DFT results

Calculations on Sr2CaP2O8 (#166) with GGA-PBEsol yield a hole effective mass (harmonic mean over directions) of 2.118 mₑ, a Voigt–Reuss–Hill shear modulus of 49.28 GPa, a Young's modulus (Voigt–Reuss–Hill average) of 126.9 GPa, an elastic stiffness constant C11 of 161.8 GPa, an elastic stiffness constant C12 of 66.23 GPa and an elastic stiffness constant C13 of 57.51 GPa.